Calculated properties

Task: estimate the MACE-MPA-0 (machine-learned potential) result for Ir2SbAsTe2 (P2_1).
Answer: mean atomic volume 21.6 Å3/atom

Q: What does EAM (force field) give for Ti4TaAl5 (P4/mmm) (remark: doubtful: it relaxed to a cell whose proportions differ from the given one's by over 8%)?
A: The mean atomic volume is 17.5 Å3/atom.

Q: What does DFT-PBEsol give for LaCuIrGe2 (I-4m2)?
A: The mean atomic volume is 18.1 Å3/atom.

Task: estimate the DFT-PBEsol result for Sc4IrCu2Zn (R-3m).
Answer: mean atomic volume 16.8 Å3/atom

Q: What does DFT-r2SCAN give for Ta2WMn (Pmma)?
A: The mean atomic volume is 15.6 Å3/atom.

Q: What does DFT-r2SCAN give for LiGdS2 (R-3m)?
A: The mean atomic volume is 20.8 Å3/atom.

Q: What does DFT-r2SCAN give for Hf3Ni2Ge4 (C2/m)?
A: The mean atomic volume is 16.1 Å3/atom.

Task: estimate the PET-OMat-S (machine-learned potential) result for SrYMg4Pt2 (Pm).
Answer: mean atomic volume 23.3 Å3/atom

Q: What does DFT-PBEsol give for RuCoNi2Al4 (Pmm2)?
A: The mean atomic volume is 12.0 Å3/atom.

Task: estimate the DFT-r2SCAN result for Y2CoSi2 (C2/m).
Answer: mean atomic volume 18.9 Å3/atom

Q: What does DFT-HSE06 give for Li2HgBr4 (I-4)?
A: The mean atomic volume is 30.1 Å3/atom.

Q: What does DFT-r2SCAN give for Sr6N2BiSb (Fm-3m)?
A: The mean atomic volume is 28.3 Å3/atom.

Task: estimate the DFT-PBEsol result for Ti4CuNiAl6 (P-3m1).
Answer: mean atomic volume 14.7 Å3/atom

Task: estimate the PET-OMat-S (machine-learned potential) result for ζ-V4C3.
Answer: mean atomic volume 9.8 Å3/atom

Q: What does DFT-PBEsol give for AgGaSeS (Pc)?
A: The mean atomic volume is 22.6 Å3/atom.

Q: What does DFT-r2SCAN give for VWRu (P4/nmm)?
A: The mean atomic volume is 14.4 Å3/atom.